{"compound": "bare Cu(111) versus amorphous SiO2 with 4.1 OH per nm²", "system": "initial uptake of bis(diethylamino)silane with no inhibitor, precursor at 10 Pa", "method": "transition-state theory on optB88-vdW//r2SCAN+rVV10 (no better than guessing on published processes)", "remark": "r2SCAN+rVV10 missed its lab check on sticking probabilities; first steps on ideal surfaces, not a film's selectivity; one patch of a glass that a learned potential made; the reference surface relaxed to a lower form; the slab has a lower form; this approach missed its lab check on selectivity; uptake on Cu(111) may be too high", "log10 of the uptake rate ratio of Cu(111) to SiO₂ at 150 °C": 0.0, "log10 of the uptake rate ratio of Cu(111) to SiO₂ at 250 °C": 0.0, "log10 of the uptake rate ratio of Cu(111) to SiO₂ at 350 °C": 0.3}